Computed values

Si: silicon with 1 C, 1 O and 2 Si added, structure e57003
functional: PBEsol
relative energy (starting structure = 0): -0.69 eV

m-HfO2(−111) surface with an additional 2 Cl, 2 F and 2 H (configuration 727356)
functional: PBEsol
relative energy (starting structure = 0): -0.12 eV